Within r²SCAN ΔSCF on r²SCAN+rVV10 geometries, a C atom (bonded to 3 H and Si; one of 3 alike) of intact adsorbed SiHMe3 on p(2×2) asymmetric-dimer phase of clean Si$_{0.5}$Ge$_{0.5}$(100) (coverage 0.82 × 10¹⁴ cm⁻²) (remark: not checked against measurements; one random arrangement of the alloy) is found to have a core-level C 1s binding-energy shift (relative to C bonded to 3 H and Si in gaseous SiHMe3) of -0.47 eV, an initial-state part of the C 1s shift (relative to C bonded to 3 H and Si in gaseous SiHMe3) of 1.27 eV and a final-state (screening) part of the C 1s shift (relative to C bonded to 3 H and Si in gaseous SiHMe3) of -1.74 eV.
A C atom (bonded to 2 H, O and C; one of 3 alike) of intact adsorbed (3-aminopropyl)triethoxysilane on Ru(0001), with a quarter layer of O in hcp hollows (2×2) (coverage 0.57 per nm²) was studied in RPBE ΔSCF on r²SCAN+rVV10 geometries (remark: not checked against measurements; the hole is probably overscreened in this small cell), where its core-level C 1s binding-energy shift (relative to C bonded to 2 H, O and C in gaseous APTES, after adding the adsorbate-free surface's work function) equals 0.49 eV.
Within HSE06 ΔSCF on r²SCAN+rVV10 geometries, a C atom (bonded to 3 H and N; C-N 1.44 Å; one of 7 alike) of intact adsorbed Sn(NMe2)4 on bare monoclinic HfO2(-111) (coverage 0.76 per nm²) (remark: not checked against measurements) is found to have a C 1s core-level shift (CLS) referenced to C with 3 H and one N as bonded neighbors in the isolated Sn(NMe2)4 molecule of -0.79 eV.
A C atom (in C2H6N; bonded to 3 H and N; one of 2 alike) of the adsorbed product of the step Ta(NMe2)5 → Ta(NMe2)4* + NMe2* on clean W(110) (coverage 0.88 × 10¹⁴ cm⁻²) was studied in RPBE ΔSCF on r²SCAN+rVV10 geometries (remark: not checked against measurements; the product may have lower forms), where its C 1s binding energy plus the adsorbate-free surface's work function, minus the 1s binding energy of C bonded to 3 H and N in gas-phase Ta(NMe2)5 equals -0.38 eV.
Within HSE06 ΔSCF on r²SCAN+rVV10 geometries, a C atom (in a molecule with no bond to the surface; bonded to 2 H and 2 C) of intact adsorbed (3-aminopropyl)triethoxysilane on β-Si3N4(0001) with 6.0 NH2 and 6.0 NH per nm² (coverage 0.67 per nm²) (remark: not checked against measurements) is found to have a core-level C 1s binding-energy shift (relative to C bonded to 2 H and 2 C in gaseous APTES) of -0.84 eV.
Within r²SCAN ΔSCF on r²SCAN+rVV10 geometries, a C atom (bonded to H, 2 C and Pt) of intact adsorbed Pt(MeCp)Me3 on distorted form of the adsorbate-free c-TaN(100) surface (coverage 0.65 × 10¹⁴ cm⁻²) (remark: not checked against measurements; the thin slab distorts; the surface is metastable, as it has a lower form; partly dissociated, with a bond stretched by over 18%; the slab is probably too thin, so it may be 0.4 eV off) is found to have a core-level C 1s binding-energy shift (relative to C bonded to H, 2 C and Pt in gaseous Pt(MeCp)Me3, 1.42, 1.43 and 2.33 Å from its heavy neighbours, after adding the adsorbate-free surface's work function) of -1.81 eV, an initial-state part of the C 1s shift (relative to C bonded to H, 2 C and Pt in gaseous Pt(MeCp)Me3, 1.42, 1.43 and 2.33 Å from its heavy neighbours, after adding the adsorbate-free surface's work function) of -0.08 eV and a final-state (screening) part of the C 1s shift (relative to C bonded to H, 2 C and Pt in gaseous Pt(MeCp)Me3, 1.42, 1.43 and 2.33 Å from its heavy neighbours, after adding the adsorbate-free surface's work function) of -1.73 eV.
A C atom (in C4H10O3P; bonded to 2 H and 2 C; one of 2 alike) of reacted BuPO3H2 (split into C4H10O3P (on Zr) and H (on O)) on hydroxylated m-ZrO$_2$($\bar{1}$11) slab with 4.5 bridge-bonded OH per nm² of surface (coverage 0.75 × 10¹⁴ cm⁻²) was studied in r²SCAN ΔSCF on r²SCAN+rVV10 geometries (remark: not checked against measurements; other products may be lower), where its core-level C 1s binding-energy shift (relative to C bonded to 2 H and 2 C in gaseous BuPO3H2, a mean over 2 such atoms) equals -0.81 eV, its initial-state part of the C 1s shift (relative to C bonded to 2 H and 2 C in gaseous BuPO3H2, a mean over 2 such atoms) equals -0.03 eV and its final-state (screening) part of the C 1s shift (relative to C bonded to 2 H and 2 C in gaseous BuPO3H2, a mean over 2 such atoms) equals -0.78 eV.
A C atom (in C8H24N4Ta; bonded to 3 H and N; one of 8 alike) of the adsorbed product of the step O-H* + Ta(NMe2)5 → O-Ta(NMe2)4* + HNMe2 on hydroxylated β-Ga$_2$O$_3$(010) (5.8 terminal OH/nm², 5.8 bridging OH/nm²) (coverage 0.73 × 10¹⁴ cm⁻²) was studied in HSE06 ΔSCF on r²SCAN+rVV10 geometries (remark: not checked against measurements; the product may have lower forms), where its shift of the C 1s binding energy relative to C bonded to 3 H and N in gaseous Ta(NMe2)5 equals -0.46 eV.
Within PBEsol ΔSCF on r²SCAN+rVV10 geometries, a C atom (in C2H6Ga; bonded to 3 H and Ga) of the adsorbed product of the step GaMe3 → GaMe2* + Me* on clean Ta(110) (coverage 0.81 × 10¹⁴ cm⁻²) (remark: not checked against measurements; the product may have lower forms) is found to have a C 1s CLS (ref.: C bonded to 3 H and Ga in GaMe3 gas, WF of adsorbate-free surface added) of -1.12 eV.
Within r²SCAN ΔSCF on r²SCAN+rVV10 geometries, a C atom (bonded to H, 2 C and Ru; C-C 1.42 to 1.52 Å, C-Ru 2.23 Å; one of 2 alike) of intact adsorbed RuCp2 on clean GaN(10$\bar{1}$0) surface (coverage 1.01 × 10¹⁴ cm⁻²) (remark: not checked against measurements; partly dissociated, with a bond stretched by over 18%) is found to have a core-level C 1s binding-energy shift (relative to C bonded to H, 2 C and Ru in gaseous RuCp2) of -1.25 eV, an initial-state part of the C 1s shift (relative to C bonded to H, 2 C and Ru in gaseous RuCp2) of 0.41 eV and a final-state (screening) part of the C 1s shift (relative to C bonded to H, 2 C and Ru in gaseous RuCp2) of -1.66 eV.
Within RPBE ΔSCF on r²SCAN+rVV10 geometries, a C atom (bonded to H and 2 C, and to Mo of the surface) of intact adsorbed RuCp2 on clean Mo(110) (coverage 0.89 × 10¹⁴ cm⁻²) (remark: not checked against measurements; partly dissociated, with a bond stretched by over 18%) is found to have a C 1s core-level shift relative to C bonded to H, 2 C and Ru in gas-phase RuCp2 (adsorbate-free surface's work function added) of -1.65 eV.
A C atom (in C6H5CoO; bonded to O and Co, and to Pd of the surface) of the adsorbed product of the step CoCp(CO)2 → Co(C5H5)(CO)* + CO* on clean Pd(111) (coverage 0.95 × 10¹⁴ cm⁻²) was studied in PBEsol ΔSCF on r²SCAN+rVV10 geometries (remark: not checked against measurements; may be in another magnetic state; the product may have lower forms), where its C 1s CLS (ref. C bonded to O and Co in gaseous Co(C5H5)(CO)2, work function of the adsorbate-free surface added) equals -1.73 eV.
A C atom (bonded to 2 H, N and C; one of 4 alike) of intact adsorbed Hf(NEtMe)4 on F/a-SiO$_2$ at 4.1 F atoms nm⁻² (coverage 0.69 × 10¹⁴ cm⁻²) was studied in PBEsol ΔSCF on r²SCAN+rVV10 geometries (remark: not checked against measurements; one small patch, and a learned potential made the glass; the surface is metastable, as it has a lower form), where its C 1s XPS peak shift in binding energy, referenced to C with bonds to 2 H, N and C in Hf(NEtMe)4 vapour equals 0.47 eV.
A C atom (in C6H18N3Ta; bonded to 3 H and N; one of 6 alike) of the adsorbed product of the step O-H* + O-Ta(NMe2)4* → (O)2Ta(NMe2)3* + HNMe2 (earlier: Ta(NMe2)5 binds at O-H and loses NMe2 as HNMe2) on hydroxylated hexagonal La2O3(0001), with 10.0 OH per nm² (coverage 0.83 per nm²) was studied in r²SCAN ΔSCF on r²SCAN+rVV10 geometries (remark: not checked against measurements; one of several forms of this termination; the surface is metastable, as it has a lower form; the product may have lower forms; a little less sure, as it converged slowly), where its shift of the C 1s binding energy relative to C bonded to 3 H and N in gaseous Ta(NMe2)5 equals -1.59 eV and its final-state (screening) part of the C 1s shift (relative to C bonded to 3 H and N in gaseous Ta(NMe2)5) equals -0.80 eV.
A C atom (bonded to 3 H and C; C-C 1.52 Å; one of 8 alike) of intact adsorbed Ta(NtBu)(NEt2)3 on bare (0001) surface of α-Al$_2$O$_3$ (coverage 0.73 × 10¹⁴ cm⁻²) was studied in HSE06 ΔSCF on r²SCAN+rVV10 geometries (remark: not checked against measurements; partly dissociated, with a bond stretched by over 18%), where its core-level C 1s binding-energy shift (relative to C bonded to 3 H and C in gaseous Ta(NtBu)(NEt2)3, a mean over 8 such atoms) equals -0.18 eV.
A C atom (bonded to O and Co; one of 2 alike) of intact adsorbed CoCp(CO)2 on clean Al(111) (coverage 0.91 × 10¹⁴ cm⁻²) was studied in PBEsol ΔSCF on r²SCAN+rVV10 geometries (remark: not checked against measurements; partly dissociated, with a bond stretched by over 18%), where its C 1s CLS (ref. C bonded to O and Co in gaseous Co(C5H5)(CO)2, work function of the adsorbate-free surface added) equals -2.58 eV.
Within PBEsol ΔSCF on r²SCAN+rVV10 geometries, a C atom (in C7H9Ru; bonded to 3 C and Ru) of the adsorbed product of the step Ru(EtCp)2 → Ru(EtCp)* + EtCp* on clean Ir(111) (coverage 0.98 × 10¹⁴ cm⁻²) (remark: not checked against measurements; the product may have lower forms) is found to have a core-level C 1s binding-energy shift (relative to C bonded to 3 C and Ru in gaseous Ru(EtCp)2, after adding the adsorbate-free surface's work function) of 0.10 eV.
A C atom (bonded to O and 2 Co; one of 2 alike) of intact adsorbed Co2(CO)8 on clean Cu(111) (coverage 1.14 × 10¹⁴ cm⁻²) was studied in PBEsol ΔSCF on r²SCAN+rVV10 geometries (remark: not checked against measurements; at best metastable, as a reacted form is lower), where its E$_B$(C 1s) + φ(adsorbate-free surface) − E$_B$(C 1s of gaseous Co$_2$(CO)$_8$, site bonded to O and 2 Co) equals -2.43 eV.
Within HSE06 ΔSCF on r²SCAN+rVV10 geometries, a C atom (bonded to 2 H, O and C) of intact adsorbed EtOH on bare anatase TiO2(101) (coverage 0.86 per nm²) (remark: not checked against measurements) is found to have a ΔE$_B$(C 1s) relative to gas-phase ethanol (C bonded to 2 H, O and C) of -0.12 eV.
A C atom (bonded to H, N and C, and to C of the surface) of intact adsorbed pyridine on clean diamond C(100)(2×1), symmetric-dimer reconstruction (coverage 0.99 × 10¹⁴ cm⁻²) was studied in HSE06 ΔSCF on r²SCAN+rVV10 geometries (remark: not checked against measurements), where its C 1s core-level shift relative to the C bonded to H, N and C in gas-phase pyridine equals -0.40 eV.
A C atom (bonded to 3 H and N; one of 6 alike) of intact adsorbed HfCp(NMe2)3 on clean InP(110) surface (coverage 0.68 × 10¹⁴ cm⁻²) was studied in r²SCAN ΔSCF on r²SCAN+rVV10 geometries (remark: not checked against measurements), where its C 1s binding energy shift vs. C bound to 3 H and N in HfCp(NMe2)3 vapor equals 0.39 eV, its C 1s core-level shift in the initial-state approximation, referenced to C bonded to 3 H and N in gaseous tris(dimethylamido)cyclopentadienylhafnium equals 1.21 eV and its C 1s XPS shift, final-state part (ref. C bonded to 3 H and 1 N in HfCp(NMe2)3 gas) equals -0.82 eV.
A C atom (bonded to 3 H and N; C-N 1.44 Å) of intact adsorbed Al(NMe2)3 on bare CoSi$_2$(111) slab whose topmost trilayer is Si–Co–Si (coverage 0.91 × 10¹⁴ cm⁻²) was studied in r²SCAN ΔSCF on r²SCAN+rVV10 geometries (remark: not checked against measurements; the hole is probably overscreened in this small cell), where its core-level C 1s binding-energy shift (relative to C bonded to 3 H and N in gaseous Al(NMe2)3, after adding the adsorbate-free surface's work function) equals -0.62 eV and its final-state (screening) part of the C 1s shift (relative to C bonded to 3 H and N in gaseous Al(NMe2)3, after adding the adsorbate-free surface's work function) equals -1.65 eV.
Within PBEsol ΔSCF on r²SCAN+rVV10 geometries, a C atom (in C4H10AlO; bonded to 3 H and Al) of the adsorbed product of the step O-H* + AlMe2(OiPr) → O-AlMe(OiPr)* + CH4 on Ge(100)-2×1 surface saturated with H–Ge–Ge–OH dimers, all oriented the same way within a row (coverage 0.78 × 10¹⁴ cm⁻²) (remark: not checked against measurements; the product may have lower forms) is found to have a C 1s CLS (reference: C bonded to 3 H and Al in AlMe2(OiPr) gas) of -1.48 eV.
A C atom (in C9H15Pt; bonded to 3 C and Pt) of the adsorbed product of the step Pt(MeCp)Me3 → C9H15Pt* + H* (Pt(MeCp)Me3 dissociates at a C-H bond of the ring's methyl) on Pt(111), with a quarter layer of O in fcc hollows (2×2) (coverage 0.94 per nm²) was studied in RPBE ΔSCF on r²SCAN+rVV10 geometries (remark: not checked against measurements; the program warned about the relaxation's electronic state; the product may have lower forms), where its core-level C 1s binding-energy shift (relative to C bonded to 3 C and Pt in gaseous Pt(MeCp)Me3, after adding the adsorbate-free surface's work function) equals -0.44 eV.